- tetragonal intermetallic Ni$_3$PdPt$_4$Pb$_4$ [I4mm, No. 107]: PET-OMat-S (machine-learned potential) lowest optical phonon at the zone centre (negative if imaginary) 38.16 cm⁻¹
- orthorhombic copper indium oxide (Cu$_3$InO$_6$) [Cmmm, No. 65]: MACE-MPA-0 (machine-learned potential) lowest optical phonon at the zone centre (negative if imaginary) 90.01 cm⁻¹
- orthorhombic hafnium titanium manganese germanide (HfTiMn$_3$Ge$_4$) [Fmm2, No. 42]: MACE-MPA-0 (machine-learned potential) lowest optical phonon at the zone centre (negative if imaginary) 77.78 cm⁻¹
- antiperovskite Ba3SnO [Pm-3m], -3% uniaxial strain along [001]: MACE-MPA-0 (machine-learned potential) lowest optical phonon at the zone centre (negative if imaginary) 35.44 cm⁻¹
- rhombohedral intermetallic TaNb$_2$W$_4$Cu [R$\bar{3}$m, No. 166]: MACE-MPA-0 (machine-learned potential) lowest optical phonon at the zone centre (negative if imaginary) 91.18 cm⁻¹
- orthorhombic magnesium scandium telluride (MgSc$_2$Te$_4$) [Ama2, No. 40]: MACE-MPA-0 (machine-learned potential) lowest optical phonon at the zone centre (negative if imaginary) 27.69 cm⁻¹
- SiP2O7 [P63/m], +1% biaxial strain in the (0001) plane: GGA-PBEsol lowest optical phonon at the zone centre (negative if imaginary) 95.79 cm⁻¹, mean electronic relative permittivity 2.613, long-wavelength refractive index (mean over directions) 1.617, birefringence (extraordinary less ordinary index) -0.002
- tetragonal potassium sodium copper carbide (KNaCu$_2$C$_4$) [P4/mmm, No. 123]: SevenNet-0 (machine-learned potential) lowest optical phonon at the zone centre (negative if imaginary) 21.47 cm⁻¹
- tetragonal yttrium indium aluminum nitride (YIn$_2$AlN$_4$) [I4/mmm, No. 139]: MACE-MPA-0 (machine-learned potential) lowest optical phonon at the zone centre (negative if imaginary) -340.5 cm⁻¹
- trigonal lead niobium tin oxide (Pb$_3$Nb$_2$SnO$_9$) [P$\bar{3}$m1, No. 164]: GGA-PBEsol lowest optical phonon at the zone centre (negative if imaginary) -66.76 cm⁻¹
- rhombohedral calcium indium manganese sulfide (Ca$_2$In$_3$MnS$_8$) [R$\bar{3}$m, No. 166]: SevenNet-l3i5 (machine-learned potential) lowest optical phonon at the zone centre (negative if imaginary) 47.37 cm⁻¹
- monoclinic SrCaTeO$_5$ [Cm, No. 8]: GGA-PBEsol lowest optical phonon at the zone centre (negative if imaginary) 110.1 cm⁻¹